Formula	Symmetry	System	Theory	Remark	Result
M-phase (P21/c) HfO<sub>2</sub> (-111) film with 6 layers of metal ions and vacuum on both sides	-	bare, doped with 1 Mg for Hf and 1 O vacancy per 44 Å² cell, dopants in the outermost cation layer	r²SCAN+rVV10	this method missed its lab check	segregation energy from the film's middle (negative if favorable) -1.905 eV per Mg
an O vacancy near the interface of amorphous Al2O3 on β-Ga2O3(-201)	-	6.0 Å into the β-Ga2O3 from interface 1, total charge 0, reaction: the O vacancy + H2 → 2 H on its cations	r²SCAN + transition-state theory with a kT/h prefactor	one path at one site in one model; not checked against measurements	zero-point-corrected log10 of the reverse reaction rate in s⁻¹ at 125 °C -11.9; zero-point-corrected log10 of the reverse reaction rate in s⁻¹ at 400 °C -1.5
GaInZnO<sub>4</sub>	R3m	Pt incorporated on the Zn sublattice (PtZn), ordered model, charge +2, 2 unpaired electrons, no free-carrier scattering, averaged over directions	PBEsol (partly with r²SCAN force constants) + T-matrix and Boltzmann transport	the same calculation in r2SCAN missed its lab check on dopants that give free carriers; the defect's scattering is probably a little low; leaves out scattering by the defect's spin or reorientation; the real, disordered material conducts heat much less well	n<sub>defect</sub> for a 10% reduction in κ<sub>L</sub> at room temperature 8.8e+18 cm⁻³; n<sub>defect</sub> for a 50% reduction in κ<sub>L</sub> at room temperature 2e+20 cm⁻³
α-Al<sub>2</sub>O<sub>3</sub>	R-3c	oxygen divacancy (VO–VO), charge +1, spin 1/2, about Ci symmetry, nucleus: Al with 5 O at 1.80 to 1.97 Å, 2.92 Å from the atom with the most spin, mean of 2 alike	r²SCAN on HSE06 geometries	-	²⁷Al C<sub>Q</sub> 4.75 MHz; ∫(ρ↑ − ρ↓) dV over the atom's Voronoi cell 0.081 electrons
pre-reaction complex in the gas-phase reaction of C<sub>6</sub>H<sub>5</sub>NH<sub>2</sub> with cyclo[OSiH<sub>2</sub>OSiH<sub>2</sub>OSiH<sub>2</sub>OSiH<sub>2</sub>] to give C<sub>6</sub>H<sub>5</sub>NHSiH<sub>2</sub>OSiH<sub>2</sub>OSiH<sub>2</sub>OSiH<sub>2</sub>OH	-	singlet; second reactant: a molecular model of a siloxane ring of four Si; surface modeled: silica	ωB97M-V//ωB97X-D3(BJ)	not checked against measurements	H<sub>rel</sub> (298 K, separated reactants as zero) -31.4 kJ/mol
single Ru adatom on Co(0001) with 0.25 ML Mn substituted into the top layer	-	-	transition-state theory on RPBE	not checked against measurements; the program warned about an electronic state; functionals disagree on its spin; the added element's arrangement is assumed	hopping rate per path in the easiest direction at 25 °C 4.8 s⁻¹; hopping rate per path in the easiest direction at 100 °C 1100 s⁻¹; hopping rate per path in the easiest direction at 250 °C 580000 s⁻¹; hopping rate per path in the easiest direction at 400 °C 1.8e+07 s⁻¹
a-InGaZnO (In:Ga:Zn = 1:3:2)	-	O vacancy (charge +1; the missing O was bonded to 3 In and 1 Ga; nearest metals Ga at 1.8 Å, In at 2.4 Å, In at 2.5 Å, In at 2.6 Å and Zn at 3.0 Å)	r²SCAN	not checked against measurements; a learned potential made the glass; this form is never the stable one in HSE06	standard deviation of the complete electron paramagnetic resonance line shape from hyperfine coupling to indium, gallium and hydrogen nuclei 84.7 mT; rms width of the whole ESR spectrum from In, Ga and H hyperfine coupling with the dominant nucleus omitted 33.2 mT; PR_spin (fraction of cell, ≈170 atoms) 0.043
4H-SiC	-	Li incorporated on the C sublattice (LiC), 4H polytype, quasi-cubic (k) C site, charge +3, Li relaxed off the site, like an interstitial beside a vacancy, no free-carrier scattering, 1e20 defects/cm³, averaged over directions	r²SCAN + T-matrix and Boltzmann transport	this method missed its lab check on dopants that give free carriers	phonon thermal conductivity at room temperature with the defect's mass mismatch but unchanged force constants 424 W m⁻¹ K⁻¹
hydrated S<sub>2</sub>O<sub>3</sub>²⁻ ion in solution	-	singlet; ligand, in any protonation state: thiosulfate	B3LYP-D4/C-PCM with 12 explicit outer waters	-	average number of hydrogen bonds donated to outer-sphere water molecules 0.0; mean count of accepted hydrogen bonds from outer-sphere water 8
reactant adduct in the vapor-phase protolysis step MoO<sub>2</sub>Br<sub>2</sub> + H<sub>2</sub>O<sub>2</sub> → MoO<sub>2</sub>(OOH)Br + HBr	-	singlet	PBE0-D3(BJ)//ωB97X-D3(BJ)	not checked against measurements	H<sub>rel</sub> (298 K, separated reactants as zero) -31.4 kJ/mol
cyclo[CH(CH<sub>3</sub>)CH<sub>2</sub>CH<sub>2</sub>CH<sub>2</sub>CH<sub>2</sub>]* + * → cyclo[C(CH<sub>3</sub>)CH<sub>2</sub>CH<sub>2</sub>CH<sub>2</sub>CH<sub>2</sub>]* + H* on Al<sub>3</sub>Sc(111) (Al/Sc-terminated)	-	-	rev-vdW-DF2	not checked against measurements	reaction energy relative to isolated adsorbed species, without coadsorbate interactions 0.39 eV
reaction 13 CoSi2(s) + Co(acac)2(g) → 14 CoSi(s) + 2 SiO2(s) + 10 SiC(s) + 7 H2(g)	-	acac: acetylacetonate	r²SCAN+rVV10//rev-vdW-DF2	this method missed its lab check, putting depositions too far uphill	ΔE<sub>el</sub> for the reaction -13.36 eV; reaction Gibbs energy at 200 °C with all gaseous species at partial pressures of 1 bar -16.95 eV; reaction Gibbs energy at 300 °C with all gaseous species at partial pressures of 1 bar -17.39 eV; reaction Gibbs energy at 400 °C with all gaseous species at partial pressures of 1 bar -17.83 eV
the reaction CH2C(CH)O* → CH2CO* + CH* on Ni(111)	-	-	harmonic transition-state theory on RPBE//rev-vdW-DF2	-	log10(k<sub>f</sub>/s⁻¹) at 200 °C 8.5; log10(k<sub>f</sub>/s⁻¹) at 300 °C 9.4; log10(k<sub>f</sub>/s⁻¹) at 400 °C 10.0; log10 of the reverse reaction rate per site in s⁻¹ at unit coverages and 300 °C 6.0
elementary step CH<sub>3</sub>CH<sub>2</sub>CH<sub>2</sub>CH<sub>3</sub>* + * → CH<sub>3</sub>CH<sub>2</sub>CH<sub>2</sub>CH<sub>2</sub>* + H* on Pt(111)	-	-	harmonic transition-state theory on RPBE//rev-vdW-DF2	the reactant is unbound in this method, so this means little	log10(k<sub>f</sub>/s⁻¹) at 200 °C 4.0; log10(k<sub>f</sub>/s⁻¹) at 300 °C 5.4; log10(k<sub>f</sub>/s⁻¹) at 400 °C 6.4
interstitial O<sub>2</sub> molecule in a-InZnO with In:Zn = 2:1	-	charge -2, as a peroxide ion, with O bonded to Zn at 1.99 Å, In at 2.18 Å, Zn at 2.26 Å, and O bonded to In at 2.18 Å, In at 2.22 Å	r²SCAN	a learned potential made the glass	O–O bond length 1.458 Å; highest harmonic frequency from a partial Hessian of the defect atoms only 937 1/cm; mean Bader charge on those oxygen atoms -0.71 e
gas-phase dissociation SeMe(NHMe)⁺ → Se(NHMe) + CH3⁺	-	-	ωB97M-V//ωB97X-D3(BJ)	not checked against measurements	reaction energy for dissociation at 0 K 4.48 eV